Simulation summary

Within DFT-PBEsol, ordered Al₀.₂₅In₀.₇₅P₀.₅Sb₀.₅ [Cm] is found to have a bulk modulus B0 of 56 GPa.